{"compound": "trigonal LiCuHBr", "space_group": "P3m1, No. 156", "method": "optB88-vdW", "CBM effective mass [m0]": 0.34}
{"compound": "tetragonal MnSe (manganese selenide)", "space_group": "I-4m2, No. 119", "system": "ε_biax = -2% in the (110) plane", "method": "DFT-LDA", "strain component in the direction normal to (110) [%]": 3.013}